Simulation summary

We ran r2SCAN+rVV10//rev-vdW-DF2 on the reaction CHCO* → CHC* + O* on Rh(100) (remark: the same calculation in rev-vdW-DF2 missed its lab check) and found that its activation barrier relative to the adsorbed reactant is 1.76 eV.
When scandium impurity atoms dissolved in Ta2N (ditantalum nitride) [P-31m] (chemical potentials bounded by the elemental phases or spontaneous vacancy formation, competing compounds not considered) is calculated with RPBE on r2SCAN geometries (remark: the same calculation in r2SCAN missed its lab check), the Q (V_Ta mechanism, equilibrium, Ta-rich, from the most stable site) is 5.79 eV and the activation energy for Ta-vacancy-mediated diffusion at equilibrium under N-rich conditions, referenced to the most stable site is 4.62 eV.
We ran r2SCAN+rVV10 on a wurtzite AlN(0001) film sandwiched between Ti-terminated TiN(111) electrodes under short-circuit conditions (8 cation planes thick, rock-salt TiN strained to fit the film, abrupt single-domain model, with 1/3 N added for each outermost cation at its top interface, polarized toward the top interface, planes counted from the interface that the polarization points away from) (remark: not checked against measurements) and found that its Bader charge averaged over the cations in cation plane 7 is 2.40 e and its Bader charge averaged over the cations in cation plane 8 is 1.86 e.
We ran hybrid DFT (HSE06) on the Ta interstitial in alpha-alumina (charge 0, spin 1/2, about C1 symmetry, nucleus: O with 4 Al at 1.85 to 2.09 Å, 3.16 Å from the atom with the most spin) and found that its a_iso(¹⁷O) is -23.6 MHz, its axial component of the ¹⁷O hyperfine tensor, (A∥ − A_iso)/2 is -2.31 MHz, its ¹⁷O quadrupolar coupling constant CQ is 2.65 MHz, its η_EFG is 0.09, its atomic spin population (Voronoi partitioning) is 0.030 electrons and its PAW-sphere s spin population of the atom is 0.003 electrons.